Computed values

Cl at the coincidence-lattice interface of Ru(0001) on Ti(0001), interfacial solute density of one atom per 1.01 nm², 16:13 surface cells in coincidence at 13.9°, titanium layer strained by 2.2% and 2.2%
functional: RPBE
remark: not checked against measurements; an idealized interface, with no sites tried inside the Ti; a lower structure may exist; a lower, rearranged form isn't counted
energy change on moving the solute from a substitutional site in bulk Ru to the most stable segregation site: -1.69 eV

In in hcp Ru at the symmetric tilt grain boundary with boundary plane (202̄1) and rotation axis [12̄10], most open Ru substitutional site, solute coverage 1/0.72 nm⁻²
functional: r²SCAN
remark: this method missed its lab check
energy of the segregated solute minus that of the solute on a substitutional site in bulk Ru: -1.14 eV